{"compound": "NiMnTi2N4", "space_group": "I-4m2", "method": "r²SCAN", "cell volume per atom [Å³ per atom]": 9.3}
{"compound": "(201) As2Se3 surface", "space_group": "C2/m, #12", "method": "r2SCAN+D4", "surface energy σ [J/m2]": 0.22}